Calculated properties

Ti3Mo2Si3 (Amm2), V_Ti (q = 0) center (8-fold site), 32-atom cell
functional: r2SCAN+SOC
DOS near E_F (about ±0.4 eV): 0.693 states/eV per atom

BaSrZnAl (R3m), (11-20)-oriented surface, 6.7 Å film
functional: HSE06 hybrid DFT
computed band gap E_g: 0.00 eV

InGaS2 (P21/m), (010) surface, 9.2 Å film
functional: r2SCAN meta-GGA
surface energy: 0.29 J/m²

CuZn3Ga (Cmcm), (1 1 0)-oriented surface, 8.1 Å film
functional: r2SCAN+rVV10
DOS near E_F (about ±0.2 eV): 0.289 states/eV per atom

Cs2FeH4 (I4/mmm)
functional: r2SCAN+rVV10
net spin moment: 0.29 μB per atom

R-phase bismuth iron oxide, Lu_Bi center, 1 in 8
functional: r2SCAN+rVV10
computed largest energy gap near the Fermi level: 1.862 eV
computed E_LUMO − E_HOMO: 1.862 eV

Sc2RuCo (P4/mmm), (1 1 0)-oriented surface, 11.1 Å film
functional: r2SCAN-L
WF: 3.93 eV

ZrTiN (C2/m)
functional: GGA-PBEsol
remark: without LO-TO splitting
highest optical phonon frequency at Γ: 589 cm⁻¹

Rh3Ga2Al2 (R-3m), (0001) surface, 6.7 Å film
functional: r2SCAN meta-GGA
surface energy: 1.31 J/m²

W3MoSe4Te4 (Pm), Br_Te center (site 3 of 4), 25% Br
functional: rev-vdW-DF2
DOS near E_F (about ±0.4 eV): 0.301 states/eV per atom

Mn5ZnGa4 (P4/mmm)
functional: HISS
DOS near E_F (about ±0.4 eV): 0.268 states/eV per atom
DOS spin polarization near E_F: -3.41 %
largest atomic spin magnetic moment: 4.454 μB

TiNb3C2P2 (P3m1), (11-20)-oriented surface, 8.1 Å film
functional: v2-sregTM
DOS near E_F (about ±0.2 eV): 0.540 states/eV per atom

ZrNbSe2Te2 (P2/m), V_Te (q = 0) center, 24-atom cell
functional: HSE12
DOS near E_F (about ±0.4 eV): 0.258 states/eV per atom

TiTaAlN (P-6m2), (11-20) surface, 7.5 Å film
functional: GGA-PBEsol
surface energy: 2.54 J/m²

KNa2VSe4, film with its surfaces parallel to the (100) planes, about 11 Å thick (on the ordered crystal's own axes)
functional: MS1
electron affinity (EA): 4.41 eV

CsCl-type ruthenium monosilicide, Re_Si center, 1 in 16
functional: MS-PBEl
DOS near E_F (about ±0.4 eV): 0.212 states/eV per atom
DOS spin polarization near E_F: 18.76 %
total spin magnetic moment of the cell: 2.194 μB
largest atomic spin magnetic moment: 1.555 μB